Simulation summary

| Compound | Space group | System | Functional | Remark | Result |
|---|---|---|---|---|---|
| B19 MoIr | Pmma | biaxial ε_∥ = -2%, (001) plane | r²SCAN | - | electronic density of states near the Fermi level (within about 0.2 eV) 0.670 states/eV per atom; avg. Fermi velocity v_F 5.722 10⁵ m/s; ΔE vs. the undeformed cell 27.60 meV/atom; average in-plane stress (σ_xx + σ_yy)/2 (tensile > 0) -15.59 GPa |
| orthorhombic Ga4PAsSb2 | Amm2 | - | r2SCANh | - | computed lowest direct band-gap energy E_dir 0.815 eV |
| tetragonal AgBSe2 | I-42d | - | LDA | - | computed VBM–CBM gap 1.46 eV |
| SrCdSSe | R3m | - | GGA-PBEsol | - | ε(0) 18.8 |
| rhombohedral Sr2STe | R-3m | - | HSE | - | computed VBM–CBM gap 2.43 eV |
| CoIrNi2Cu8 | I4/mmm | - | optPBE-vdW | - | magnetization M 0.19 μB/atom |
| TiHf2 | Cmmm | - | r2SCAN+SOC | - | average volume per atom 20.5 Å^3/atom |
| tetragonal sodium mercury gallium telluride NaHg2GaTe4 | I-42m | - | LDA | doubtful: it includes the strain energy of another functional's geometry | ΔH_f -0.28 eV per atom |
| orthorhombic AuInSSe | I2_12_12_1 | - | GGA-PBEsol | without LO-TO splitting | ω_max(Γ) 297 cm^-1 |
| rhombohedral Fe-Pd-Al compound Fe2Pd2Al | R-3m | - | GGA-PBEsol | without LO-TO splitting | ω_max(Γ) 314 cm^-1 |
| orthorhombic barium bismuth chloride Ba4BiCl5 | Immm | - | r2SCAN+D3(BJ)-ATM | - | electron band mass 0.44 m_e |
| MgTi2Zn | P4mm | - | HSEsol+SOC | - | average volume per atom 16.9 Å^3/atom |
| hexagonal Mn-Pb compound Mn2Pb | P6_3/mmc | - | HSE | doubtful | ΔH_f 0.18 eV per atom |
| monoclinic HgSbP | Cm | +0.8% axial strain in the [010] direction | r2SCAN+D3(BJ) | - | electronic density of states near the Fermi level (within about 0.2 eV) 0.094 states/eV per atom; ΔE vs. the undeformed cell 0.339 meV/atom; uniaxial stress σ (positive in tension) 0.415 GPa |
| cubic Nb-Al compound NbAl | Fd-3m | keeping the WAl lattice | r2SCAN+D3(BJ)-ATM | doubtful | avg. Fermi velocity v_F 4.529 10⁵ m/s |
| RuPt2Zn | I-4m2 | - | HSE03 | - | average volume per atom 14.3 Å^3/atom |
| LaBi2O4I | P4/mmm | - | r²SCAN | - | ΔH_f -2.08 eV per atom |
| tetragonal Sr-Cu compound SrCu2 | I4_1/amd | - | r²SCAN | - | bulk resistivity at room temperature 13.1 μΩ-cm |
| GaAlNP | P3m1 | -2.25% uniaxial strain along [11-20], other dimensions held | SevenNet-l3i5 (machine-learned potential) | without LO-TO splitting | ω_max(Γ) 659 cm^-1 |
| cubic Pt-Ag compound PtAg3 | Pm-3m | +3% axial strain in the [111] direction | HSEsol | - | average volume per atom 16.4 Å^3/atom |
| trigonal magnesium mercury zinc telluride MgHgZn2Te4 | P3m1 | - | PET-OMat-S (machine-learned potential) | - | ΔH_f -0.48 eV per atom |
| tetragonal NOClF4 | I4cm | P = 4.5 GPa | PBEsol+D3(BJ) | - | softest optical mode frequency at q = 0 (negative if unstable) 70.86 cm^-1 |
| rhombohedral indium titanium carbide InTi2C | R3m | - | GGA-PBEsol | without LO-TO splitting | ω_max(Γ) 652 cm^-1 |
| cubic BAs | F-43m | -1% axial strain in the [001] direction | WC | - | ΔE vs. the undeformed cell 1.156 meV/atom; uniaxial stress σ (positive in tension) -2.465 GPa |